{"formula": "a-In-Ga-O (cation ratio In:Ga = 1:1)", "case": "Ga atom (with a share of the trapped electrons; neighbours O at 1.82, 1.99, 2.01 and 2.09 Å; nearest metal Ga at 2.40 Å; 2.59 Å from the defect) at interstitial H (charge -1; as a hydroxyl; nearest metals Ga at 2.6 Å, In at 2.6 Å, In at 2.6 Å, Ga at 3.1 Å and In at 3.2 Å)", "xc": "HSE06 on r2SCAN geometries", "remark": "such values missed their lab check; a learned potential made the glass; it may ionize in a larger cell; metals trap two of the electrons, and in HSE06 such forms are almost never as stable as charge +1; includes a lasting rearrangement of the glass", "⁷¹Ga QCC (C_Q) [MHz]": -24.5, "η (EFG)": 0.33}
{"formula": "α-cristobalite SiO2(101) with 4.9 single silanols per nm²", "case": "reaction Al-O-H* + LaCp3 → Al-O-La(C5H5)2* + CpH (next cycle's ligand exchange; following O-H* + AlMe3 → O-AlMe2* + CH4 and then O-AlMe2* + H2O → O-AlMe(OH)* + CH4 and then O-AlMe(OH)* + H2O → O-Al(OH)2* + CH4; the grafted Al is bonded to one O and one OH of the surface), 1.63 nm² cell", "xc": "RPBE//r2SCAN+rVV10", "remark": "not checked against measurements; the reference surface relaxed to a lower form; the starting fragment isn't quite the equation's", "pre-reaction adsorption energy (negative = energetically favorable) [eV]": 0.02, "reaction energy after byproduct desorption, relative to the separated reactants [eV]": -0.52, "E(adsorbed products before desorption) − E(separated reactants) [eV]": -0.25, "volatile by-product desorption energy [eV]": -0.27}
{"formula": "ZB InP", "case": "defect pair of antisite P on the In sublattice and a Be-on-In substitution, charge +1, Cs symmetry, local vibrational mode: the 3rd highest of 14 found about its light atoms", "xc": "r2SCAN", "remark": "further local modes may be missing; the cell may be too small", "KE(defect P)/KE(mode)": 0.52, "proportion of the vibrational mode's kinetic energy localised on the phosphorus neighbour with the greater share among the 2 at 2.27 Å from the defect's phosphorus": 0.12, "KE(defect Be)/KE(mode)": 0.10, "modal kinetic energy fraction (one P at 2.28 Å from the defect P)": 0.08, "fraction of the mode's kinetic energy on a P atom 2.27 Å from the defect P (smaller fraction of 2 such atoms)": 0.05, "modal kinetic energy fraction (one P at 2.29 Å from the defect P)": 0.04}
{"formula": "ordered Ga0.25Al0.75P", "sg": "P-43m", "case": "Rh-on-Al substitution, ordered alloy", "xc": "HSE06", "0–0 transition energy for hole capture starting from charge state -1 [eV]": 1.23, "Franck-Condon shift dFC for capture of a hole by a center of charge -1 [eV]": 0.21, "average phonon energy for hole capture in charge state -1 [meV]": 34, "lower limit on the Huang–Rhys factor for hole capture by a center of charge -1": 6.2, "classical NMP hole-capture barrier (initial charge state -1) [eV]": 1.22, "peak emission energy Eem for hole capture at charge -1 (if radiative) [eV]": 1.02}
{"formula": "decomposition of adsorbed Al(CH3CH(CH2)CH3)3Cl to adsorbed Al(CH3CH(CH2)CH3)2Cl and adsorbed CH3CH(CH2)CH3 on NiAl(100) with Al termination", "xc": "rev-vdW-DF2", "remark": "this method puts whole depositions too far uphill", "energy change of the surface reaction, each species adsorbed on its own [eV]": -1.08}
{"formula": "hydroxyl-terminated monoclinic HfO2 (-111) (terminal OH: 2.3 nm⁻², bridging OH: 2.3 nm⁻², H2O: 2.3 nm⁻²)", "case": "surface Hf atom (bonded to 6 O, and to O of the adsorbate; 2.0 Å below the adsorbate-free surface's top heavy atom) beside intact adsorbed MeOH, coverage 0.76 × 10¹⁴ cm⁻²", "xc": "HSE06 ΔSCF on r2SCAN+rVV10 geometries", "remark": "its lab check passed, but had no case like this; less sure for a transition metal in a compound", "Hf 4f7/2 relative binding energy (substrate line set to zero) [eV]": 0.30}
{"formula": "a-Ga-Zn-O (cation ratio Ga:Zn = 2:1)", "case": "Zn atom (bonded to 4 O; 3.55 Å from the defect) at an O vacancy with one H 2.5 Å away (charge -1; as H on metal; the missing O was bonded to 2 Ga and 2 Zn; the metals nearest to the vacant site are Zn at 1.6 Å, Ga at 2.1 Å, Ga at 2.2 Å, Zn at 2.4 Å and Ga at 3.6 Å)", "xc": "r2SCAN", "remark": "such values missed their lab check; a learned potential made the glass; metals trap two of the electrons", "⁶⁷Zn quadrupolar coupling constant C_Q [MHz]": 27.7, "η (EFG)": 0.04}
{"formula": "(001)-oriented polar orthorhombic ZrO2 (space group Pca2_1) between short-circuited (110)-oriented molybdenum electrodes", "case": "8 cation planes, bcc Mo electrodes strained to the film, abrupt interfaces, single domain, P relative to cubic fluorite, top interface with 1/2 O removed and 1/2 F added per outermost cation, P pointing toward the top interface", "xc": "RPBE on r2SCAN+rVV10 geometries", "remark": "the same calculation in HSE06 missed its lab check", "conduction-band offset from the electrode Fermi level (P away from the interface) [eV]": 1.27, "Φn (P pointing toward the interface) [eV]": 1.44, "hole barrier height for polarization directed away from the interface [eV]": 2.67, "depth of the valence-band maximum below the electrode Fermi level (P toward the interface) [eV]": 2.50}
{"formula": "single Ta atom adsorbed on Ir(110)", "xc": "transition-state theory on RPBE with PBEsol's prefactor", "remark": "the same calculation in r2SCAN+rVV10 missed its lab check on barriers", "site-to-site jump frequency per path along the second-easiest direction at 25 °C [s⁻¹]": 4.9e-21, "site-to-site jump frequency per path along the second-easiest direction at 100 °C [s⁻¹]": 1.7e-14, "site-to-site jump frequency per path along the second-easiest direction at 250 °C [s⁻¹]": 4.6e-07, "site-to-site jump frequency per path along the second-easiest direction at 400 °C [s⁻¹]": 0.0061}
{"formula": "gas-phase dissociative ionization e⁻ + MgCp(NCO) → Mg(NCO) + Cp⁺ + 2 e⁻", "xc": "CCSD(T)//ωB97X-D3(BJ)", "remark": "not checked against measurements", "thermochemical reaction threshold ΔE(0 K) [eV]": 12.09}
{"formula": "the reaction WH2Cp2(g) + 4/3 (CH3)2NNH2(g) → W(s) + 2 cyclo[CH2CH2CH2CHCH](g) + 4/3 CH3NCH2(g) + 2/3 N2(g)", "xc": "optB88-vdW//rev-vdW-DF2", "remark": "this method missed its lab check, putting depositions too far uphill", "ΔEel for the reaction [eV]": -1.95, "Gibbs free energy change at 200 °C for gaseous reactants and products each at 1 bar [eV]": -3.35, "Gibbs free energy change at 300 °C for gaseous reactants and products each at 1 bar [eV]": -3.64, "Gibbs free energy change at 400 °C for gaseous reactants and products each at 1 bar [eV]": -3.92}
{"formula": "gaseous SeCl(OEt)", "case": "name: chloro(ethoxo)selenium", "xc": "binary-encounter-Bethe (BEB) theory on G0W0 levels//ωB97X-D3(BJ)", "remark": "not checked against measurements", "total electron-impact ionization cross section at 10 eV [Å²]": 0.209, "total electron-impact ionization cross section at 12 eV [Å²]": 0.701, "total electron-impact ionization cross section at 15 eV [Å²]": 2.32, "total electron-impact ionization cross section at 20 eV [Å²]": 5.67, "total electron-impact ionization cross section at 30 eV [Å²]": 10.4, "total electron-impact ionization cross section at 50 eV [Å²]": 14.3}